Simulation summary

We ran HSE06 on V_Ga near the interface of Si3N4 on polar Al0.25Ga0.75N surfaces (interface 1 (Si3N4 against metal-polar (0001) Al0.25Ga0.75N), 3.2 Å into Al0.25Ga0.75N, bonded to 4 N) (remark: one site in one model; this method missed its lab check) and found that its vertical level above valence band of Al0.25Ga0.75N (charge -1 to -2) is 2.58 eV, its relaxation energy after the vertical transition (charge -1 to -2) is 0.66 eV, its vertical level above valence band of Al0.25Ga0.75N (charge -2 to -1) is 1.34 eV, its relaxation energy after the vertical transition (charge -2 to -1) is 0.58 eV and its mass-weighted displacement ΔQ between the charge states (-1/-2) is 1.8 amu^½ Å. We ran HSE06 on V_Al near the SiO2/Al0.25Ga0.75N interface on the polar faces of Al0.25Ga0.75N (interface 1 (SiO2 against metal-polar (0001) Al0.25Ga0.75N), 5.8 Å into Al0.25Ga0.75N, bonded to 4 N) (remark: one site in one model; not converged with the cell's size; an unsure charge correction; this method missed its lab check) and found that its vertical level above valence band of Al0.25Ga0.75N (charge -2 to -3) is 3.04 eV, its relaxation energy after the vertical transition (charge -2 to -3) is 0.75 eV, its vertical level above valence band of Al0.25Ga0.75N (charge -3 to -2) is 1.69 eV, its relaxation energy after the vertical transition (charge -3 to -2) is 0.59 eV and its mass-weighted displacement ΔQ between the charge states (-2/-3) is 2.2 amu^½ Å.